{"formula": "Hf2Mn3Si", "sg": "R-3m", "xc": "r2SCAN", "magnetic moment per atom [Bohr magnetons per atom]": 0.27}